Simulation summary

With the RPA on a reaction (on r2SCAN's orbitals, with some energies from r2SCAN), we obtain for cubic indium nitride (reaction: release_N2) (remark: from its rivals) a RPA decomposition energy per N2 released of 0.16 eV per molecule.